Within B2GP-PLYP-D3(BJ)//ωB97X-D3(BJ), gaseous GaMe (name: methylgallium) (remark: not checked against measurements) is found to have an adiabatic ionization energy of 7.76 eV.
Within DD-PBE0, As substituting for Si at the Σ5 (210)[001] symmetric tilt grain boundary in diamond-cubic Si (in charge state +1, with 0.99 nm² of boundary area per solute atom) (remark: not checked against measurements; no finite-size charge correction) is found to have a segregation energy at the most stable site, relative to a substitutional site in bulk Si (negative = favorable segregation) of -0.13 eV.
Within harmonic transition-state theory on RPBE//rev-vdW-DF2, the reaction Sc(acac)2* + H* → Sc(acac)* + Hacac* on Sc/Si-terminated ScSi(010) (axes c < a < b) (Hacac: acetylacetone (enol), acac: acetylacetonate) (remark: the program warned about an electronic state; the saddle is only one stage's, and another may be higher; DFT didn't follow the whole path) is found to have a log10 of the forward reaction rate per site in s⁻¹ at unit coverages and 200 °C of -22.8, a log10 of the forward reaction rate per site in s⁻¹ at unit coverages and 300 °C of -16.5, a log10 of the forward reaction rate per site in s⁻¹ at unit coverages and 400 °C of -12.0 and a log10 kb (s⁻¹ per site, unit coverages) at 300 °C of 6.1.
the gas-phase dissociation Zn(OH)(hfac) → Zn(hfac) + OH (hfac: hexafluoroacetylacetonato) was studied in ωB97M-V//ωB97X-D3(BJ) (remark: not checked against measurements), where its bond dissociation energy (BDE) at 0 K equals 4.10 eV.